Computed values

ZrTiS₄ in P1̄, #2 / SCAN+rVV10 / alloy formation enthalpy from the P21/c parent compounds TiS₂ and ZrS₂: 15.87 meV atom⁻¹
ZrTi3S8 in P1 / DFT-HSE06 (remark: doubtful: it includes the strain energy of another functional's geometry) / alloy formation enthalpy from the P21/c parent compounds TiS₂ and ZrS₂: 15.02 meV atom⁻¹